DFT results

Formula & Space group & Functional & Remark & Result \\
\hline
Pt3GeBi5 & P31m & r2SCAN+rVV10 & - & ε$_{2}$ at 0.5 eV excluding the intraband (Drude) term 67; ε$_{2}$ at 0.75 eV excluding the intraband (Drude) term 46; ε$_{2}$ at 1 eV excluding the intraband (Drude) term 42; ε$_{2}$ at 1.25 eV excluding the intraband (Drude) term 40; ε$_{2}$ at 1.5 eV excluding the intraband (Drude) term 34; ε$_{2}$ at 2 eV excluding the intraband (Drude) term 30 \\
C$_{9}$H$_{10}$N$_{4}$O$_{3}$ & P$\bar{1}$ & r2SCAN+rVV10 & - & pressure derivative of the band gap -105 meV/GPa; calculated hydrostatic deformation potential of the gap (dE_g/dlnV) 1.30 eV; calculated direct band gap deformation potential ∂E$_{g}$,dir/∂ln V 1.41 eV; bulk modulus (K) 12.3 GPa \\
RbLiHfF$_{6}$ & P$\bar{3}$1c & r²SCAN & - & effective mass of electrons 0.63 m_e \\
protactinium diphosphide (PaP$_{2}$) & P4/nmm & r²SCAN & - & R at λ = 450 nm 56 %; R at λ = 550 nm 53 %; R at λ = 633 nm 51 %; R at λ = 650 nm 50 % \\
Cr$_{2}$GeVS$_{6}$ & R3 & r²SCAN & - & largest sphere-integrated spin magnetic moment 2.68 μB \\
Ir$_{4}$PdIn$_{5}$ & P4/mmm & r²SCAN & - & orbital-resolved DOS at E$_{F}$ for Pd 4d (eV⁻¹ per Pd atom) 0.17; orbital-resolved DOS at E$_{F}$ for Ir 5d (eV⁻¹ per Ir atom) 0.40; orbital-resolved DOS at E$_{F}$ for In 5s (eV⁻¹ per In atom) 0.025; orbital-resolved DOS at E$_{F}$ for In 5p (eV⁻¹ per In atom) 0.15 \\
Ba$_{2}$SeF$_{2}$ & I4/mmm & r2SCAN+rVV10 & - & minimum Ba–F interatomic distance 2.62 angstrom; minimum Ba–Se interatomic distance 3.49 angstrom \\
La$_{3}$Pt$_{8}$Sn & R3m & r²SCAN & - & R at λ = 450 nm 53 %; R at λ = 550 nm 54 %; R at λ = 633 nm 54 %; R at λ = 650 nm 54 % \\
sodium manganese dioxide (NaMnO$_{2}$) & Pmmn & r2SCAN+U & - & magnitude of the Mn quadrupole coupling constant 22.9 MHz; highest zero-field quadrupole resonance frequency of the Mn nuclei 6.37 MHz \\
Fr4P2S6 & C2/m & r2SCAN+rVV10 & - & EFG tensor eigenvalue V$_{zz}$ for P -0.39 ×10²¹ V/m²; asymmetry parameter of the electric field gradient at P 0.67 \\
Rb4KZn3F12 & Im-3m & r²SCAN & - & volume per atom 15.4 Å3/atom \\
La$_{2}$CuGa$_{7}$ & P4mm & r²SCAN & - & formation energy -0.59 eV per atom \\
Ba2GaSn3 & Cm & r²SCAN & - & tin 5s occupation number per atom 1.5; tin 5s band centre (filled states only, Fermi level at zero) -7.36 eV; tin 5p occupation number per atom 3.1; tin 5p band centre (filled states only, Fermi level at zero) -2.36 eV \\
aluminum antimonate (AlSbO$_{4}$) & Cmmm & HSE & - & calculated energy gap 3.82 eV \\
Ra(BF$_{4}$)$_{2}$ & C2/m & r²SCAN & - & convex hull distance ΔE$_{hull}$ 0.0 meV/atom; cohesive energy of the solid 5.39 eV per atom; D$_{calc}$ 4.55 g/cm³; formation energy per atom including spin-orbit coupling -3.488 eV per atom \\
CaCuF$_{5}$ & C2/c & r²SCAN & - & electron effective mass along c 1.6 m_e \\
Ta$_{5}$Tc$_{3}$ & P4/mmm & r²SCAN & - & avg. Im ε$_{inter}$ for λ from 800 to 2500 nm 19 \\
ordered SrPd$_{2}$Sb$_{1.5}$As$_{0.5}$ & P$\bar{4}$m2 & r²SCAN & - & electronic density of states N(E$_{F}$) with SO coupling 0.43 per eV per atom \\
Ag6SeSCl2 & P1 & r²SCAN & - & hole effective mass m$_{h}$* at 24° from the b* axis 1.0 m_e; hole effective mass at 11° from [101] 2.0 m_e; hole effective mass at 20° from [11$\bar{1}$] 2.7 m_e \\
Ti$_{6}$FeSb$_{2}$ & P$\bar{6}$2m & r²SCAN & - & total magnetic moment per atom 0.08 μB/atom \\
Y$_{2}$Ni$_{3}$AlGe$_{4}$ & P$\bar{4}$m2 & r²SCAN & metallic, and in good metals electrons carry most of the heat & K/G 2.33; longitudinal wave velocity 5.30 km s⁻¹; transverse speed of sound 2.77 km s⁻¹; average acoustic velocity 3.10 km s⁻¹; Debye temp. 364 K; minimal lattice thermal conductivity (k$_{min}$) 0.94 W/(m·K) \\
Tb5Si3B & P63/mcm & r²SCAN & - & DOS at the Fermi level 0.76 per eV per atom \\
Hf$_{3}$NbB$_{4}$ & Amm2 & r²SCAN & - & hafnium 5d occupation number per atom 2.9; hafnium 5d band centre (filled states only, Fermi level at zero) -2.43 eV; niobium 4d occupation number per atom 4.1; niobium 4d band centre (filled states only, Fermi level at zero) -2.36 eV; boron 2p occupation number per atom 2.5; boron 2p band centre (filled states only, Fermi level at zero) -3.54 eV \\
LaSc$_{3}$Pt$_{2}$ & Pmc2$_{1}$ & r²SCAN & - & hyperbolic bandwidth 0.00 eV; avg. Im ε$_{inter}$ for λ from 800 to 2500 nm 37 \\
BaMgPdGa$_{2}$ & Imm2 & r²SCAN & - & formation energy -0.54 eV per atom \\
FrNp$_{2}$F$_{8}$ & C2/m & r²SCAN & - & site-resolved magnetic moment (Np) 3.08 μB \\
LaMg5In7 & Imm2 & r²SCAN & - & ε$_{1}$ at 633 nm -20; imaginary permittivity ε″ at 633 nm 29 \\
CaAgAu$_{2}$Al$_{2}$ & P$\bar{3}$m1 & r²SCAN & - & minimum Au–Al interatomic distance 2.57 angstrom; minimum Ag–Al interatomic distance 2.83 angstrom; minimum Ca–Au interatomic distance 3.23 angstrom \\
Sr$_{3}$BiFe$_{2}$O$_{9}$ & P$\bar{3}$m1 & r2SCAN+U & - & EFG tensor eigenvalue V$_{zz}$ for Bi -2.46 ×10²¹ V/m²; asymmetry parameter of the electric field gradient at Bi 0.00; magnitude of the Bi quadrupole coupling constant 25.1 MHz; highest zero-field quadrupole resonance frequency of the Bi nuclei 4.19 MHz; EFG tensor eigenvalue V$_{zz}$ for Fe 0.01 ×10²¹ V/m² \\
Rb$_{2}$ScV$_{3}$F$_{12}$ & R$\bar{3}$m & r2SCAN+U & - & total magnetic moment per atom 0.44 μB/atom \\
BaCa$_{2}$Au$_{9}$ & R$\bar{3}$m & r²SCAN & - & magnitude of the Ca quadrupole coupling constant 0.141 MHz; highest zero-field quadrupole resonance frequency of the Ca nuclei 0.030 MHz \\
VPt2Ag & P4/mmm & r²SCAN & - & formation energy -0.41 eV per atom \\